Calculated properties

SrCa2O2(O2) in P4/nmm; r2SCAN; compression modulus: 97 GPa
cesium lead tin telluride (Cs2PbSnTe4) in P-1; r2SCAN+rVV10; compression modulus: 11 GPa
G-phase Hf6Pd16Si7; r2SCAN; compression modulus: 195 GPa
magnesium hafnium arsenide (MgHfAs2) in I41/amd; r2SCAN; compression modulus: 90 GPa
perovskite dysprosium orthoferrite; r2SCAN+U; compression modulus: 197 GPa
W-Co compound WCo7 in P-6m2; r2SCAN; compression modulus: 231 GPa
dysprosium gallium oxide (Dy5Ga3O12) in Ia-3d; r2SCAN; compression modulus: 157 GPa
Ta4C3 in Pm-3m; r2SCAN; compression modulus: 309 GPa
Li6MgHf2Zr2N8 in R-3m; r2SCAN; compression modulus: 153 GPa
scandium aluminum nitride (ScAl2N3) in Immm; r2SCAN; compression modulus: 244 GPa
potassium manganese tungsten oxide (KMnW2O8) in P-1; r2SCAN+U; compression modulus: 37 GPa
zinc dichloride in P-3m1; r2SCAN; compression modulus: 19 GPa; vs measured: ZnCl2 (low-pressure phase): bulk modulus 15.1 GPa
Y4Ta3C7 in R-3m; r2SCAN; compression modulus: 203 GPa
Pd5Te6 in P-31m; r2SCAN; compression modulus: 77 GPa
niobium oxide (Nb3O7) in C2/m; r2SCAN; compression modulus: 176 GPa
thallium iridate in Imma; r2SCAN; compression modulus: 164 GPa
Ta3WCo8BeGa3 in Pm-3m; r2SCAN; compression modulus: 223 GPa
B3ON2F in P21; r2SCAN+rVV10; compression modulus: 48 GPa
zinc manganese oxide (Zn2Mn3O8) in P4332; r2SCAN+U; compression modulus: 160 GPa
potassium scandium oxide (KSc3O5) in Pnma; r2SCAN+rVV10; compression modulus: 95 GPa
Ra2ZnTeO6 in Fm-3m; r2SCAN; compression modulus: 124 GPa
PbCl2-type zirconium diantimonide; r2SCAN; compression modulus: 91 GPa
thortveitite-type scandium disilicate; r2SCAN; compression modulus: 173 GPa
ScVRu2 in P4/mmm; r2SCAN; compression modulus: 202 GPa
Zr6C5As2 in P-3m1; r2SCAN; compression modulus: 189 GPa
In2TeSe2 in I41md; r2SCAN+rVV10; compression modulus: 18 GPa
PdZr8P4Se8 in R3m; r2SCAN; compression modulus: 71 GPa
nickel molybdenum oxide (NiMo2O7) in P-1; r2SCAN+U+rVV10; compression modulus: 88 GPa
PbCdV2O8 in C2/m; r2SCAN+U; compression modulus: 68 GPa
manganese titanium nitride (MnTiN2) in I41/amd; r2SCAN; compression modulus: 219 GPa
Cd2PI in Pna21; r2SCAN; compression modulus: 32 GPa
tantalum nickel telluride (TaNi2Te2) in Pnma; r2SCAN+rVV10; compression modulus: 54 GPa